W migration by the interstitial mechanism in TiTaN2 (I41/amd) (an ordered alloy) was studied in HSE06 on r2SCAN geometries (remark: not checked against measurements; a hybrid on so coarse a k-mesh is unreliable in a metal), where its diffusion barrier along [100] equals 1.85 eV.
the gas-phase protolysis Ir(EtCp)(cod) + CH3OH → Ir(CH3O)(cod) + EtCpH (EtCpH: 1-ethylcyclopentadiene, cod: 1,5-cyclooctadiene) was studied in r2SCAN-D4//ωB97X-D3(BJ) (remark: the same calculation in ωB97M-V missed its lab check on activation energies; the saddle lies below the separated products; part of the path wasn't followed, so the barrier may be higher), where its ΔH‡(298 K) relative to separated reactants on the singlet surface equals 70.3 kJ/mol.
Within binary-encounter-Bethe (BEB) theory on Hartree-Fock orbitals with an ωB97M-V threshold, gaseous In(dmae) (name: (2-dimethylaminoethoxo)indium) (remark: not checked against measurements) is found to have a peak electron-impact total ionization cross section (TICS) of 17.8 Å² and an energy of the electron-impact ionisation cross-section maximum of 80 eV.
Within rev-vdW-DF2//r2SCAN+rVV10, the reaction Si-H* + Hf(OMe)4 → Si-Hf(OMe)3* + MeOH (ligand exchange on a hydrogen-ended surface) on H-terminated Si(100)-(2×1) with one H per dimer atom (1.18 nm² cell) (remark: not checked against measurements) is found to have a ΔE_ads before reaction (negative if bound) of -0.43 eV, an E(separated products) − E(separated reactants) of 0.72 eV, a ΔE_rxn from the separated reactants to the adsorbed products, prior to desorption of -0.02 eV and an energy required to desorb the gaseous product of 0.74 eV.
Within rev-vdW-DF2//r2SCAN+rVV10, the reaction O-H* + AlMe2(OiPr) → O-AlMe(OiPr)* + CH4 (first ligand exchange) on amorphous Ta2O5 with 4.7 OH per nm² (1.27 nm² cell) (remark: r2SCAN+rVV10 missed its lab check on barriers; one patch of a glass that a learned potential made; the saddle covers only part of the step) is found to have an Ea from the adsorbed state of 0.57 eV, an ETS relative to separated reactants of -1.68 eV and a ΔE‡_rev (adsorbed products) of 1.74 eV.
Within HSE06 on r2SCAN geometries, an O atom (neighbours Zn at 1.97 Å (which has 4 O), In at 2.05 Å (4 O), In at 2.06 Å (5 O); 2.92 Å from the defect) at an O vacancy holding one H (charge 0; as H on metal; the missing O was bonded to 2 In and 1 Zn; nearest metals Zn at 1.8 Å, In at 2.1 Å, In at 2.3 Å, In at 3.4 Å and Zn at 3.4 Å) in amorphous In-Ga-Zn-O (In:Ga:Zn = 2:1:3) (remark: not checked against measurements; a learned potential made the glass; it may ionize in a larger cell; this form is never the stable one in HSE06) is found to have a Fermi contact coupling A_iso of ¹⁷O of -34.9 MHz, a smallest-magnitude principal component of the oxygen-17 hyperfine interaction of -22.0 MHz, an intermediate-magnitude principal value of the ¹⁷O hyperfine tensor of -22.7 MHz and a ¹⁷O hyperfine tensor eigenvalue of greatest magnitude of -59.9 MHz.
Within rev-vdW-DF2, the reaction Co(CO)3* → Co(CO)2* + CO* on Si-terminated CoSi2(111) precovered with 16.1 Si per nm² (1.12 nm² cell) (remark: this method missed its lab check on clean surfaces' barriers) is found to have an Ea from the adsorbed reactant of 0.28 eV and an activation barrier for the back reaction starting from separately adsorbed products of 0.31 eV.
The reaction OH* + APTES → C9H22NO3Si* + H2O (APTES = (3-aminopropyl)triethoxysilane) on methylated amorphous SiO2 (a model of SiOCH), with 2.8 Si-CH3 and 1.4 OH per nm² (1.45 nm² cell) was studied in r2SCAN+rVV10 (remark: not checked against measurements; one patch of a glass that a learned potential made; the slab may have a lower form), where its reaction energy with the products still adsorbed, referenced to the separated reactants equals -0.53 eV, its E(separated products) − E(separated reactants) equals -0.10 eV and its energy of desorption of the volatile product equals 0.43 eV.
SiH2(NEt2)2 adsorbed on fluorinated monoclinic ZrO2(-111), with 18.0 F per nm² (coverage 0.75 per nm², intact) was studied in r2SCAN+rVV10 (remark: the surface is metastable, as it has a lower form; a bond of the surface opens), where its adsorbate net charge from Bader analysis equals 0.17 e and its VL shift upon adsorption equals -0.73 eV.
Within r2SCAN with half a core hole, an O atom (neighbours In at 2.07 Å (which has 5 O), Zn at 2.08 Å (4 O), In at 2.11 Å (6 O), In at 2.18 Å (6 O)) in amorphous In-Ga-Zn oxide (In:Ga:Zn = 2:1:2) (defect-free, quenched sample 4, 1 eV broadening, energy scale calibrated to ZnO's measured peak) (remark: such values missed their lab check; a learned potential made the glass) is found to have an O K-edge onset energy (σ = 0.25 Mb) of 531.85 eV, an intensity-weighted mean energy of the O K-edge absorption (528–548 eV) of 538.57 eV, an E_peak (O K-edge XAS, peak 1 of 2) of 533.9 eV and an energy of the 2nd of 2 maxima in the oxygen K-edge X-ray absorption spectrum of 537.8 eV.
Within HSE06 (relaxed in HSE06), interstitial O in amorphous InGaZnO4 (at a site where it rests at charge 0 as a peroxide ion, with O bonded to In at 2.24 Å, In at 2.25 Å, In at 2.30 Å, and O bonded to Ga at 2.09 Å, Ga at 2.32 Å, Fermi level at the conduction band minimum, against ½O2) (remark: a learned potential made the glass; not checked against measurements, and a related check on crystals missed; one site in one model) is found to have a formation energy in charge state 0 of 1.13 eV, a formation energy in charge state -1 of 0.17 eV and a formation energy in charge state -2 of -1.04 eV.
the iron–tin neutral-atom pair in isolation (lowest electronic state found, relative to the separate atoms) was studied in scalar-relativistic Hartree-Fock (remark: not checked against measurements), where its potential energy of interaction with the atoms 1.3 Å apart equals 48.08 eV, its potential energy of interaction with the atoms 1.4 Å apart equals 31.82 eV, its potential energy of interaction with the atoms 1.5 Å apart equals 21.41 eV, its potential energy of interaction with the atoms 1.6 Å apart equals 14.65 eV, its potential energy of interaction with the atoms 1.8 Å apart equals 6.715 eV and its potential energy of interaction with the atoms 2 Å apart equals 2.631 eV.
The reaction ethanedithiol → C2H5S2* + H* (by S-H scission, on the surface's metal atoms; ethanedithiol = 1,2-ethanedithiol) on bare TiN(100) surface (1.16 nm² cell, gas at 10 Pa) was studied in transition-state theory on rev-vdW-DF2//r2SCAN+rVV10 (remark: this method missed its lab check on sticking probabilities; a structure isn't fully relaxed; assumes that the H is carried off; its electronic state is in doubt; with estimated vibrations), where its log10 of the site-normalised net rate (s⁻¹) at 150 °C, parallel reactions not considered equals 4.3, its log10 of the site-normalised net rate (s⁻¹) at 250 °C, parallel reactions not considered equals 3.8, its log10 of the site-normalised net rate (s⁻¹) at 350 °C, parallel reactions not considered equals 3.2 and its log10 of the site-normalised net rate (s⁻¹) at 450 °C, parallel reactions not considered equals 2.7.
gaseous GeMe3Cl (name: chlorotrimethylgermane) was studied in ωB97M-V without VV10//ωB97X-D3(BJ) (remark: not checked against measurements), where its isotropic static electronic polarizability equals 12.4 Å³.
A C atom (in CHO2; bonded to H and 2 O) of reacted HCOOH (split into CHO2 (on Mo) and H (on O)) on Mo(110)-(2×1)-O (θ = 1/2, 3-fold hollow sites) (coverage 0.89 per nm²) was studied in RPBE ΔSCF on r2SCAN+rVV10 geometries (remark: other products may be lower), where its binding energy of the C 1s photoemission line (zero at the Fermi level, calibrated using one measured line) equals 286.83 eV.
the gas-phase dissociative electron attachment e⁻ + InMe2(OiPr) → InMe(OiPr) + CH3⁻ was studied in ωB97M-V//ωB97X-D3(BJ) (remark: not checked against measurements), where its thermochemical threshold Eth(0 K) equals 2.62 eV.
Within r2SCAN-D4/SMD//B3LYP-D4, the aqueous reaction H3PO4 + In(OH)2(OIn(OH)2(H2O))(H2O) → P(O)(OH)2(OIn(OH)2(H2O)) + In(OH)3(H2O) (undissociated molecules at 1 mol/L in pure water, no explicit solvent) (remark: checked against only a few measurements) is found to have a reaction free energy at 25 °C of -7.9 kJ/mol.
a (100) superlattice of rutile TiO2 and HfO2 (3 and 1 cation planes in turn, stress-free, space group P2) was studied in HSE06 on r2SCAN+rVV10 geometries (remark: not checked against measurements), where its computed band gap equals 3.7 eV.
Within r2SCAN+rVV10, the reaction Hf(MeCp)2Me(OMe) → C14H19HfO* + H* (by C-H scission; Hf(MeCp)2Me(OMe) = methoxo(methyl)bis(methylcyclopentadienyl)hafnium) at a full inhibitor layer of pyridine (bound by pyridine → pyridine*; 2.5 per nm²) on bare ruthenium(0001) (1.57 nm² cell) (remark: the inhibitors move aside, over an unknown barrier) is found to have a Bader charge on the reacting Ru atom in the transition state of 0.09 e, a Bader charge on the reacting C atom in the transition state of 0.41 e and a Bader charge on the reacting H atom in the transition state of -0.06 e.
Within PBE0-D3(BJ)//ωB97X-D3(BJ), the association complex formed by Rh(CH2CHCH2)(CO)2 and Al(CH3)3 in the gas phase before they exchange ligands to yield Rh(CH3)(CO)2 and Al(CH2CHCH2)(CH3)2 (singlet) (remark: not checked against measurements) is found to have an enthalpy relative to the separated reactants at 298 K of -55.3 kJ/mol.
Os lattice sites left vacant at random in OsSi (Pm-3m) (6.1 per 100 lattice sites, or 12% of the Os sites) was studied in GGA-PBEsol, where its typical nearest-neighbor distance d(Os–Os) equals 2.91 Å, its typical shortest Os–Si distance for each Os atom equals 2.48 Å and its typical nearest-neighbor distance d(Si–Si) equals 2.80 Å.
Within r2SCAN+SOC + Boltzmann transport with a constant mean free path, CaNi2As2 (I4/mmm) (r2SCAN structure) (remark: the same calculation in r2SCAN missed its lab check) is found to have an apparent carrier concentration from the magnitude of the mean Hall coefficient at 295 K of 6.28 ×10²² cm⁻³ and a Hall mobility at 295 K divided by the mean free path in nm of 0.805 cm2/V·s.
An O atom (bonded to 3 In and 1 Ga; to 2 In and 1 Ga without the defect; 3.32 Å from the defect) at interstitial H (charge +1; as a hydroxyl; nearest metals In at 2.7 Å, In at 2.7 Å, Ga at 2.8 Å, In at 2.8 Å and In at 2.9 Å) in non-crystalline In-Ga oxide of metal composition In:Ga = 1:1 was studied in r²SCAN (remark: not checked against measurements; a learned potential made the glass; includes a lasting rearrangement of the glass; without the cell's charged background, about 0.2 eV higher per unit of positive charge; with the core hole its sign may differ), where its O 1s BE shift (initial state only) vs. mean O BE of the defect-free film equals 0.01 eV and its O 1s binding energy shift without final-state effects, relative to the same atom in the absence of the defect equals 0.30 eV.
electron-impact cracking of GaH2I gas to GaHI⁺ + H + 2e⁻ was studied in r2SCAN-D4//ωB97X-D3(BJ) (remark: not checked against measurements), where its thermochemical threshold Eth(0 K) equals 10.44 eV.
the reaction 2 Ni(PF3)4(g) + SiH3N(CH3)2(g) → Ni2Si(s) + 8 PF3(g) + CH3NCH2(g) + 2 H2(g) was studied in optB88-vdW//rev-vdW-DF2 (remark: this method missed its lab check, putting depositions too far uphill), where its ΔE_elec of reaction equals 3.67 eV, its Gibbs free energy of reaction at 200 °C and 1 bar partial pressure of each gas equals -2.73 eV, its Gibbs free energy of reaction at 300 °C and 1 bar partial pressure of each gas equals -3.90 eV and its Gibbs free energy of reaction at 400 °C and 1 bar partial pressure of each gas equals -5.06 eV.
An O atom (bonded to 2 Ga and 1 Zn; 3.11 Å from the defect) at interstitial H (charge +1; as a hydroxyl; nearest metals Ga at 2.3 Å, Ga at 2.4 Å, Zn at 2.4 Å, Ga at 2.7 Å and Ga at 2.8 Å) in non-crystalline Ga-Zn oxide of metal composition Ga:Zn = 5:1 was studied in HSE06 on r2SCAN geometries (remark: such values missed their lab check; a learned potential made the glass), where its ¹⁷O quadrupolar coupling constant C_Q equals 5.92 MHz.
Within r2SCAN+rVV10//rev-vdW-DF2, the Mo(NH2)(CO)4 adsorbate on the mixed molybdenum/nitrogen termination of beta-Mo2N(001) (remark: the same calculation in rev-vdW-DF2 missed its lab check) is found to have a formation energy relative to Mo(s), CH4(g), H2O(g), NH3(g) and H2(g) of 4.34 eV.
A surface Rh atom (bonded to 9 Rh, and to Ti of the adsorbate; level with the adsorbate-free surface's top heavy atom) beside intact adsorbed TiCl4 on bare Rh(111) (coverage 1.01 per nm²) was studied in PBEsol ΔSCF on r2SCAN+rVV10 geometries (remark: its lab check passed, but had no case like this), where its binding energy of the Rh 3d5/2 photoemission line (zero at the Fermi level, calibrated using one measured line) equals 307.32 eV and its Rh 3d5/2 relative binding energy (substrate line set to zero) equals 0.10 eV.
the electron-attachment-induced fragmentation of vapor-phase SO2(OH) into SO(OH)⁻ and neutral O was studied in B2GP-PLYP-D3(BJ)//ωB97X-D3(BJ) (remark: not checked against measurements), where its thermochemical threshold Eth(0 K) equals 2.71 eV.
Al(C2H5)(hfac) adsorbed on Al-terminated θ-CuAl2(001) (hfac: hexafluoroacetylacetonate) was studied in rev-vdW-DF2, where its maximum O-C bond length within the adsorbate equals 1.46 Å and its maximum C-F bond length within the adsorbate equals 1.36 Å.
Within RPBE//rev-vdW-DF2, the surface dissociation step SiCl3I* + * → SiCl3* + I* on Ni/Si-terminated NiSi(111) (remark: the reactant is unbound in this method, so this means little) is found to have an Ea from the adsorbed reactant of 0.64 eV.
Within scalar-relativistic r2SCAN, the magnesium–rhodium neutral-atom pair in isolation (lowest electronic state found, the interaction energy over the bare nuclei's repulsion) (remark: not checked against measurements) is found to have a screening function at an interatomic distance of 1.8 Å of 0.000234, a screening function at an interatomic distance of 2 Å of -0.000186 and a screening function at an interatomic distance of 2.2 Å of -0.000376.